crystal & space group & case & method & remark & result \\
\hline
In$_3$Y$_2$SbTe$_6$ & Cm, no. 8 & - & DFT (r2SCAN) & - & formation enthalpy -0.81 eV/atom \\
Pd$_3$In$_2$ & I4/mmm, no. 139 & - & DFT (r2SCAN) & - & lowest zone-center optical phonon frequency (negative if imaginary) 83.18 1/cm \\
TiAgCu4 & F-43m & - & WC & - & density of states within about 0.2 eV of the Fermi energy 0.686 states/eV per atom \\
CdHgZn2Se3Te & P1 & - & hybrid DFT (HSE06) & - & volume per atom 27.4 Å³ per atom \\
ZnRhCuSi & F-43m & - & DFT-PBEsol & doubtful: the cell is unstable against strain in DFT & C11 153.7 GPa; C12 195.2 GPa; C44 66.57 GPa \\
NbMoS$_4$ & Amm2, no. 38 & - & HSE06+D3(BJ) & without LO-TO splitting & highest phonon wavenumber at q = 0 (without LO–TO splitting) 428 1/cm \\
ordered Y$_2$In$_{1.5}$Ga$_{0.5}$Se & Pm, no. 6 & - & MS-B86bl & - & calculated band gap 0.00 eV \\
InNi2Ga & P4/mmm & - & hybrid DFT (HSE06) & - & lowest zone-center optical phonon frequency (negative if imaginary) 108.3 1/cm \\
ordered In$_{0.8}$Al$_{0.2}$As & Imm2, no. 44 & - & hybrid DFT (HSE06) & - & calculated direct band gap 0.743 eV; directionally averaged hole effective mass (harmonic mean) 0.115 m_e \\
Al4As2PSb & I-4 & - & DFT-PBEsol & - & formation enthalpy -0.37 eV/atom \\
TaRhPdAg & Pmmm, no. 47 & - & hybrid DFT (HSE06) & - & bulk modulus 209 GPa \\
BaMn$_2$Bi$_2$ & P-3m1, no. 164 & - & DFT (LDA) & not the ground state; doubtful: it includes the strain energy of another functional's geometry & formation enthalpy 0.32 eV/atom \\
PdCd$_2$Ga & Fmmm, no. 69 & - & hybrid DFT (HSE06) & - & bulk modulus 80 GPa \\
ordered InP$_{0.75}$As$_{0.25}$ & P3m1, no. 156 & uniaxial strain ε = +2.4% along [0001] & DFT (r2SCAN) & - & lowest zone-center optical phonon frequency (negative if imaginary) 41.39 1/cm \\
ordered Sn$_{2.5}$Ge$_{0.5}$Si$_2$C & Cm, no. 8 & biaxially strained by +1% in the (001) plane & PET-MAD-S 1.6 (machine-learned potential) & - & lowest zone-center optical phonon frequency (negative if imaginary) 64.44 1/cm \\
Pb$_3$CdSnS$_5$ & R3m, no. 160 & +1% strain along [0001], no Poisson relaxation & hybrid DFT (HSE06) & - & calculated band gap 0.77 eV \\
cesium magnesium trichloride & Pm-3m, no. 221 & same cell size and shape as CsCdCl$_3$ & G0W0+BSE & - & 589 nm refractive index with excitonic contributions included 1.701 \\
La3CuSnSe7 & #173 & -4.5% uniaxial strain along [11-20] & DFT-PBEsol & without LO-TO splitting & highest phonon wavenumber at q = 0 (without LO–TO splitting) 250 1/cm \\
NaLa$_2$TaO$_6$ & P2$_1$/c, no. 14 & biaxially strained by -0.8% in the (010) plane & DFT (r2SCAN) & without LO-TO splitting & highest phonon wavenumber at q = 0 (without LO–TO splitting) 740 1/cm \\
CoAgInSe$_3$ & Cm, no. 8 & - & hybrid DFT (HSE06) & not the ground state & mean distance d$_{avg}$ of the 4 nearest atoms from the Co site 2.464 Å \\
Al3Sc2Au2Zn & P-4m2 & - & DFT (r2SCAN) & - & ρ 7.605 g/cm^3; nearest-neighbor distance averaged over all atoms 2.833 Å; a-axis length 4.242 Å; lattice parameter c 7.648 Å; mean distance d$_{avg}$ of the 14 nearest atoms from the Al site 3.041 Å \\
InGa$_2$Sb$_3$ & C2/m, no. 12 & - & DFT-PBEsol & - & volume per atom 30.8 Å³ per atom \\
calcium gallate & Cmcm, no. 63 & - & TASK & - & directionally averaged hole effective mass (harmonic mean) 1.373 m_e \\
Na$_2$MgCl$_4$ & Cmmm, no. 65 & - & BEEF-vdW & - & volume per atom 24.7 Å³ per atom \\